Randomly distributed substitutional Co on Si sites in CoSi (cobalt silicide) [P2_13] (3.1 per 100 lattice sites, or 6% of the Si sites, begun with parallel moments) was studied in PBEsol, where its shortest Si–Si distance equals 2.61 angstrom, its minimum Si–Co nearest-neighbor distance equals 2.21 angstrom and its shortest Co–Co distance equals 2.33 angstrom.